Computed values

At the LDA (VWN) level, RuSc₆TeSe [P-6] (remark: doubtful: it includes the strain energy of another functional's geometry) shows a mixing energy relative to Sc₆RuSe₂ and Sc₆RuTe₂ in the P-62m structure of 5.939 meV atom⁻¹.